Simulation summary

| formula | space group | functional | net magnetic moment [μB/atom] |
|---|---|---|---|
| β-NaFeO2-type GaLiS₂ | - | DFT (r2SCAN) | 0.0 |
| K2SiTe3 | C2/m | r2SCAN+rVV10 | 0.0 |